Calculated properties

GFN1-xTB (tight binding) gives rhombohedral B₈N₄As₃P [R3m, rhombohedral] a mixing enthalpy with respect to R3m B₂NP and R3m B₂NAs of 15.36 meV/atom.